Simulation summary

gas-phase reaction MoH2Cp2 + Si(OCH3)(OSiH3)3 → MoH2(CH3O)Cp + Si(OSiH3)3(cyclo[CHCHCHCHCH]), second reactant: a molecular model of a methoxy group; surface modeled: silica; ωB97M-V//ωB97X-D3(BJ) (remark: not checked against measurements); ΔHr(T = 298 K): 229.0 kJ/mol; ΔGr at 1 bar and 100 °C: 224.4 kJ/mol; ΔGr at 1 bar and 200 °C: 222.9 kJ/mol; ΔGr at 1 bar and 300 °C: 221.3 kJ/mol; ΔGr at 1 bar and 400 °C: 219.6 kJ/mol
abstraction ReCl5(g) + SiCl3(g) → ReCl4(g) + SiCl4(g); r2SCAN-D4//ωB97X-D3(BJ) (remark: the same calculation in ωB97M-V missed its lab check on transition metals' reaction enthalpies; strong spin-orbit coupling is left out); ΔHr(T = 298 K): -164.1 kJ/mol
bimolecular gas-phase exchange ScHBr2 + BH3 → ScH2Br + BH2Br; PBE0-D3(BJ)//ωB97X-D3(BJ) (remark: not checked against measurements); ΔHr(T = 298 K): 137.0 kJ/mol
WO(NH2)3Cl + NH3 → WO(NH2)4 + HCl (gas-phase protonolysis); PBE0-D3(BJ)//ωB97X-D3(BJ) (remark: the same calculation in ωB97M-V missed its lab check on transition metals' reaction enthalpies); ΔHr(T = 298 K): 98.4 kJ/mol